{"compound": "Ga1 Ni1 Pt4", "space_group": "Cmmm, No. 65", "system": "(100) surface, 7.8 Å thick film", "method": "DFT (r2SCAN)", "net magnetization [μB per atom]": 0.22}